Simulation summary

- ZrTe₂ (#166): HSE06+D3(BJ) (remark: without LO-TO splitting) ω_max(Γ) 234 1/cm
- CrB-type YSi (#63), uniaxial strain ε = -1.5% along [010]: HSE06 (remark: without LO-TO splitting) ω_max(Γ) 353 1/cm
- GeSiC (#8): MACE-MPA-0 (machine-learned potential) (remark: doubtful: it relaxed to a cell whose proportions differ from the given one's by over 8%; without LO-TO splitting) ω_max(Γ) 796 1/cm
- AlNaAsH (#186), in the unit cell of NaAlPH: PBEsol (remark: without LO-TO splitting) ω_max(Γ) 1632 1/cm
- Cu₃Mg₃S₄Te₂ (#156): r2SCAN (remark: without LO-TO splitting) ω_max(Γ) 398 1/cm
- Hf₂SrBaO₆ (#146), strained +2.25% in shear between [0001] and [11-20]: PBEsol (remark: without LO-TO splitting) ω_max(Γ) 663 1/cm
- ZnSiN2 (I-42d), +2% biaxial strain in the (110) plane: PET-MAD-S 1.6 (machine-learned potential) (remark: without LO-TO splitting) ω_max(Γ) 852 1/cm
- VAlO₄ (#216): LDA (remark: without LO-TO splitting) ω_max(Γ) 1051 1/cm
- ZrZn₂O₄ (#74): rigid-ion Morse (force field) (remark: without LO-TO splitting) ω_max(Γ) 829 1/cm
- Ir₄ZrMg₃ (#229): PBEsol (remark: without LO-TO splitting) ω_max(Γ) 340 1/cm
- Mn₂HgCd₃Te₆ (#156), in the unit cell of Cd₃HgZn₂Te₆: r2SCAN (remark: without LO-TO splitting) ω_max(Γ) 206 1/cm
- L12 Pd₃Au: PET-OMat-S (machine-learned potential) (remark: without LO-TO splitting) ω_max(Γ) 194 1/cm
- CsAcF4 (P4/mmm): r2SCAN (remark: without LO-TO splitting) ω_max(Γ) 350 1/cm
- InAl3N3As (R3m), +1.5% biaxial strain in the (0001) plane, other dimensions held: MACE-MPA-0 (machine-learned potential) (remark: without LO-TO splitting) ω_max(Γ) 692 1/cm
- RbC₂O₂ (#12), in the unit cell of CsC₂O₂: r2SCAN (remark: without LO-TO splitting) ω_max(Γ) 1776 1/cm
- Y3Co2Ga (P4/mmm), -2.25% biaxial strain in the (001) plane: HSE03 (remark: without LO-TO splitting) ω_max(Γ) 187 1/cm